{"compound": "TaMnRuGa(110) slab", "space_group": "#216", "system": "4.3 Å thick film", "method": "LDA", "remark": "doubtful: it includes the strain energy of another functional's geometry", "surface energy σ [J m-2]": 2.55}
{"compound": "Ca4AgCuN2", "space_group": "Amm2", "system": "(110) surface, 7.1 Å film", "method": "MACE-MPA-0 (machine-learned potential)", "surface energy σ [J m-2]": 0.96}
{"compound": "Pd2Au2Cu", "space_group": "C2/m", "system": "(110) surface, 7.1 Å film", "method": "EAM (force field)", "surface energy σ [J m-2]": 1.53}
{"compound": "nickel disulphide(100) slab", "space_group": "#58", "system": "13.6 Å thick film", "method": "SOGGA", "remark": "doubtful: it includes the strain energy of another functional's geometry", "surface energy σ [J m-2]": 0.77}
{"compound": "ThNiPb(110) slab", "space_group": "#216", "system": "13.9 Å thick film", "method": "HSEsol+SOC", "remark": "doubtful: it includes the strain energy of another functional's geometry", "surface energy σ [J m-2]": 1.48}
{"compound": "Ta7Cr6(10-11) slab", "space_group": "#166", "system": "4.2 Å thick film", "method": "r2SCAN+rVV10", "surface energy σ [J m-2]": 3.63}
{"compound": "GdFe2B2(100) slab", "space_group": "#139", "system": "3.6 Å thick film", "method": "PET-OMat-S (machine-learned potential)", "surface energy σ [J m-2]": 2.40}
{"compound": "RhAl3S6(11-20) slab", "space_group": "#148", "system": "9.0 Å thick film", "method": "SevenNet-l3i5+D3(BJ) (machine-learned potential)", "surface energy σ [J m-2]": 0.82}
{"compound": "Ti4IrCu(110) slab", "space_group": "#123", "system": "8.5 Å thick film", "method": "PBEsol", "surface energy σ [J m-2]": 2.25}
{"compound": "Ti3AuAl2(110) slab", "space_group": "#123", "system": "6.0 Å thick film", "method": "PBEsol", "surface energy σ [J m-2]": 1.87}
{"compound": "PtAg(110) slab", "space_group": "#129", "system": "7.9 Å thick film", "method": "EAM (force field)", "surface energy σ [J m-2]": 1.58}
{"compound": "Fe9PtPd2(0001) slab", "space_group": "#164", "system": "6.4 Å thick film", "method": "MACE-MPA-0 (machine-learned potential)", "surface energy σ [J m-2]": 1.74}
{"compound": "Au2SnBi(11-20) slab", "space_group": "#187", "system": "6.7 Å thick film", "method": "BLYP", "remark": "doubtful: it includes the strain energy of another functional's geometry", "surface energy σ [J m-2]": 0.23}
{"compound": "Ca6NiSb2(10-10) slab", "space_group": "#189", "system": "21.4 Å thick film", "method": "HSE06", "remark": "doubtful: it includes the strain energy of another functional's geometry", "surface energy σ [J m-2]": 0.52}
{"compound": "Ga3Al2P4Sb(11-20) slab", "space_group": "#160", "system": "3.9 Å thick film", "method": "PBEsol", "surface energy σ [J m-2]": 0.62}
{"compound": "Zr2CrZn", "space_group": "P4/mmm", "system": "(110) surface, 4.6 Å film", "method": "PET-OMat-S (machine-learned potential)", "surface energy σ [J m-2]": 1.50}